Calculated properties

Compound  Space group  Case  Functional  Remark  Result
ScZr9In2  P4/mmm, #123  substitutional Pb on the In site (Pb_In), 1 in every 4 substituted  DFT-LDA  doubtful: it includes the strain energy of another functional's geometry  ΔE_sub 0.24 eV
RbNaPb2SbAs  Cm, #8  -  r²SCAN-L  doubtful: it includes the strain energy of another functional's geometry  formation energy -0.37 eV atom⁻¹
Ga3Al4As6Sb  Imm2  neutral Ga vacancy (site 2 of 3), 28-atom cell  RS-DDH  doubtful  net spin magnetisation per cell 0.250 Bohr magnetons; maximum local spin moment 0.029 Bohr magnetons
InGeTe3  P21/m, #11  -  GGA-PBEsol  -  cell length a 5.588 Å; b lattice parameter 4.246 Å; lattice constant c 12.63 Å; D_calc 6.338 g cm⁻³; average nearest-neighbor distance 2.800 Å; lattice angle β of the conventional cell 94.11 degrees